Task: estimate the GW (G0W0 from PBEsol) result for zinc-blende GeC (F-43m, No. 216).
Answer: calculated min. direct gap 4.357 eV

Task: estimate the HSE06 hybrid DFT result for a sheet of ZrSSe (+3% biaxial strain in its plane).
Answer: calculated min. direct gap 2.138 eV

Q: What does PBEsol+D3(BJ) give for Cd3Mg3SeTe5 (P3m1, No. 156) (+4.5% shear strain between [11-20] and [1-100])?
A: The calculated min. direct gap is 0.926 eV.

Q: What does PBE0@PBE give for Mo4S5SeTe2 (Cm, No. 8) (-0.75% biaxial strain in the (100) plane)?
A: The calculated min. direct gap is 2.013 eV.